Calculations on TiNb5Cr2C4 [Pm, No. 6] with DFT-PBEsol yield a heat of formation of -0.45 eV/atom.